Simulation summary

- Ge (110)/CuInS2 (110): r2SCAN+rVV10 with HSE06 band edges (remark: not checked against measurements) valence band lineup (Ge measured from CuInS2) 1.15 eV, conduction band lineup (Ge measured from CuInS2) 0.63 eV
- cubic LaAlO3 (110)/RbHgF3 (110): r2SCAN+rVV10 with HSE06 band edges valence band lineup (LaAlO3 measured from RbHgF3) 0.94 eV, conduction band lineup (LaAlO3 measured from RbHgF3) 3.58 eV
- P-4m2 AlInAs2(100) [zincblende (110)] on I-42d CdSnP2(110): HSE06 (remark: not checked against measurements) valence band lineup (AlInAs2 measured from CdSnP2) 0.21 eV, conduction band lineup (AlInAs2 measured from CdSnP2) 0.42 eV
- GaP (110)/SrBi2O4 (100): r2SCAN+rVV10 with HSE06 band edges valence band lineup (GaP measured from SrBi2O4) 1.11 eV, conduction band lineup (GaP measured from SrBi2O4) -0.21 eV